## orthorhombic LiCo₄Au₂Cd [Pmmm, No. 47]
PBE results
remark: doubtful: it includes the strain energy of another functional's geometry
enthalpy of formation: 0.3 eV per atom

## cubic VPtSi [F4̄3m, No. 216]
PBE results
enthalpy of formation: -0.5 eV per atom

## hexagonal NbWTe₄ [P6̄m2, No. 187]
PBE results
remark: doubtful: it includes the strain energy of another functional's geometry
enthalpy of formation: -0.2 eV per atom

## monoclinic SrVAs₂ [P2₁/c, No. 14]
vdW-DF-cx results
enthalpy of formation: -0.6 eV per atom

## hexagonal Co₃NiCu₃Ag [P6̄m2, No. 187]
PET-OMat-S (machine-learned potential) results
enthalpy of formation: 0.2 eV per atom

## rhombohedral PbCu₃Cr₄O₁₂ [R3̄, No. 148]
PBE+U results
enthalpy of formation: -1.7 eV per atom

## tetragonal AuGaSeTe [P4mm, No. 99]
PET-OMat-S (machine-learned potential) results
enthalpy of formation: -0.1 eV per atom

## hexagonal K₂Be₂AsBi [P6̄m2, No. 187]
PET-OMAD-S (machine-learned potential) results
enthalpy of formation: -0.2 eV per atom

## hexagonal TaMo₃As₄ [P6̄m2, No. 187]
optB88-vdW results
enthalpy of formation: -0.2 eV per atom

## Ru2CuAl5 [Pmm2]
PBE results
enthalpy of formation: -0.4 eV per atom

## CuSnO2 [P4/nmm]
r2SCAN results
remark: doubtful: it includes the strain energy of another functional's geometry
enthalpy of formation: -1.0 eV per atom

## tetragonal SnZnO₂ [P4mm, No. 99]
PBE+D3(BJ) results
enthalpy of formation: -1.1 eV per atom

## tetragonal MgSnO₂ [P4mm, No. 99]
PBE+D3(BJ) results
enthalpy of formation: -1.8 eV per atom

## monoclinic PdCoSi₂ [P2₁/m, No. 11]
WC results
remark: doubtful: it includes the strain energy of another functional's geometry
enthalpy of formation: -0.6 eV per atom

## rhombohedral Pb₂Si₃C₃Sn₂ [R3m, No. 160]
PET-OMat-S (machine-learned potential) results
remark: doubtful: it includes the strain energy of another functional's geometry
enthalpy of formation: 0.5 eV per atom

## tetragonal SrPbZrTiO₆ [I4̄, No. 82]
PBE results
enthalpy of formation: -2.8 eV per atom

## monoclinic Zr₃Si₂O₁₀ [C2/m, No. 12]
MACE-MPA-0 (machine-learned potential) results
enthalpy of formation: -3.1 eV per atom

## orthorhombic AgIn₂Sn [Cmmm, No. 65]
PET-OMat-S (machine-learned potential) results
remark: doubtful: it relaxed to a cell whose proportions differ from the given one's by over 8%
enthalpy of formation: 0.1 eV per atom

## orthorhombic Hf₂ZrGeO₈ [Pmm2, No. 25]
PBE results
enthalpy of formation: -2.9 eV per atom

## tetragonal HfO₂ [P4₂/nmc, No. 137]
SevenNet-l3i5 (machine-learned potential) results
enthalpy of formation: -3.5 eV per atom
expt.: HfO2 (phase not stated): formation enthalpy = -266 kcal/mol (298 K)

## MoSSe, freestanding sheet
PBEsol results
enthalpy of formation: -0.8 eV per atom

## hexagonal In₂GaAlSe₆ [P6̄m2, No. 187]
MACE-MPA-0 (machine-learned potential) results
enthalpy of formation: -0.5 eV per atom

## orthorhombic GeZrTi₂O₈ [Imm2, No. 44]
SevenNet-0 (machine-learned potential) results
enthalpy of formation: -2.7 eV per atom

## monoclinic In₅GaAs₆ [Cm, No. 8]
PBE+D3 results
remark: doubtful: it includes the strain energy of another functional's geometry
enthalpy of formation: -0.3 eV per atom